DFT results

[HSE06 hybrid DFT] orthorhombic W₂MoCo₃ [Pmm2, no. 25], +2.4% biaxial strain in the (010) plane, other dimensions held (remark: doubtful: the k-mesh, or the interpolation on it, may be too coarse): electronic density of states near the Fermi level (within about 0.2 eV) = 0.660 states/eV per atom